Q: What does r2SCAN give for Mn2K3P2F (space group P4/nmm)?
A: The energy of formation is -1.23 eV per atom.

Task: estimate the r2SCAN result for Y3LuO6 (space group R-3).
Answer: energy of formation -3.85 eV per atom

In experiments on MnF4 (phase not stated), the formation enthalpy is -1108 kJ/mol (298 K).
Q: What does r2SCAN+rVV10 give for manganese tetrafluoride (space group Fdd2)?
A: The energy of formation is -2.49 eV per atom.

Q: What does r2SCAN+rVV10 give for BiEuGeO6 (space group P312)?
A: The energy of formation is -1.92 eV per atom.

Task: estimate the HSEsol result for Cd3K2Te4 (space group C222).
Answer: energy of formation -0.74 eV per atom

Task: estimate the PBE result for L10 PtCr (space group P4/mmm).
Answer: energy of formation -0.07 eV per atom

Task: estimate the PBE result for full-Heusler AlNbFe2 (space group Fm-3m).
Answer: energy of formation -0.39 eV per atom

Task: estimate the r2SCAN result for MnCo2B2 (space group Cmmm) (no spin).
Answer: energy of formation 0.10 eV per atom

Q: What does r2SCAN+rVV10 give for MnNb3S6 (space group P6322)?
A: The energy of formation is -1.34 eV per atom.

Task: estimate the PBE result for Ir5Ce2B2 (space group R-3m).
Answer: energy of formation -0.74 eV per atom

Task: estimate the r2SCANh result for Pb2ZnWO6 (space group R3).
Answer: energy of formation -1.76 eV per atom

Task: estimate the PBE result for Li2(N3)Cl (space group P42/mmc).
Answer: energy of formation -0.69 eV per atom

Q: What does PBEsol give for In7K3Cl10 (space group P1)?
A: The energy of formation is -1.13 eV per atom.

Q: What does PBE give for TiB4 (space group Immm)?
A: The energy of formation is -0.24 eV per atom.

Task: estimate the r2SCAN result for TiAs2O7 (space group C2/c).
Answer: energy of formation -1.89 eV per atom

Q: What does r2SCAN give for Ca2NaSbH2 (space group Cmcm)?
A: The energy of formation is -0.76 eV per atom.